Simulation summary

Calculations on LiBaPrTe3 in Cmcm with PBE yield a mean atomic volume of 34.6 A^3/atom. With GW (G0W0 from HSE06), we obtain for Cs3Ag3P2 in R-3m (start: HSE06) a theoretical band-gap energy of 2.53 eV. With GW (G0W0 from r2SCAN), we obtain for Bi2 Sr1 Te4 in R-3m, no. 166 (start: r²SCAN) a theoretical band-gap energy of 1.42 eV. With r2SCAN linear response, mean field, we obtain for Zn3Ni3Co2Se8 in P-4 (transition: Curie) a TC^MFA (linear response) of 486 K. In experiments on I3 Zr1 (phase not stated), the formation enthalpy is -397.48 kJ/mol (298 K). Calculations on I3 Zr1 in P-62m, no. 189 with HSE06 yield a formation energy per atom of -1.15 eV/atom. Experimentally, Sr(OH)2(H2O) (Pmc21) has a formation enthalpy of -302.3 kcal/mol (298 K). With r2SCAN+rVV10, we obtain for Sr(OH)2·H2O in Cm, no. 8 a formation energy per atom of -1.64 eV/atom. With HSE06, we obtain for Bi1 Na1 O8 W2 in P2/c, no. 13 a mean atomic volume of 13.2 A^3/atom. Calculations on Cd1 F6 Fr2 Ni1 in P63/mmc, no. 194 with r2SCAN+U yield a density ρ of 6.97 g cm⁻³ and a decomposition energy (negative if stable) of 7 meV atom⁻¹. Calculations on C1 Co1 Mn1 Si1 Sm1 in C2/m, no. 12 with r²SCAN (remark: 4f moments left out) yield a magnetic moment of 0.00 Bohr magnetons per atom. With r²SCAN, we obtain for Ba1 Gd2 O5 Pt1 in P4/mbm, no. 127 a maximum local magnetic moment of 6.84 μB, a magnetic polarization J of 0.00 T and a ferromagnetic stabilization energy relative to the lowest competing magnetic order of -3 meV per magnetic atom. With r²SCAN, we obtain for Ba2 Cd1 P2 in Cmc21, no. 36 a density ρ of 4.84 g cm⁻³, a decomposition energy (negative if stable) of -57 meV atom⁻¹ and a cohesive energy per atom of 3.47 eV/atom. With r²SCAN, we obtain for Mg3O(CN2)2 in R3m a theoretical band-gap energy of 3.18 eV. With r2SCAN+rVV10, we obtain for elpasolite Cs2NaBiF6 in Fm-3m a theoretical smallest valence-to-conduction band separation at the same k-point of 5.79 eV. Calculations on Ti2OsIr5B in P4/nmm with r²SCAN yield a magnetic moment of 0.00 Bohr magnetons per atom. Calculations on TlCuMn2Te4 in Ima2 with r2SCAN+rVV10 yield a maximum local magnetic moment of 4.34 μB, a magnetic polarization J of 0.45 T, a magnitude of the spin polarization at the Fermi level of 83 % and a ferromagnetic stabilization energy relative to the lowest competing magnetic order of 44 meV per magnetic atom. Calculations on B1 Li1 Se2 in I-42d, no. 122 with PBE yield a mean atomic volume of 18.0 A^3/atom.